Computed values

CuMgCa₂Ba (P4/mmm)
functional: r²SCAN
ε′(633 nm): -6.7
imaginary part of the relative permittivity at 633 nm: 10

UCrSe₄ (P2/m)
functional: r2SCAN+rVV10
Bader partial charge averaged over Cr sites: 1.24 e
Bader partial charge averaged over U sites: 1.96 e
Bader partial charge averaged over Se sites: -0.80 e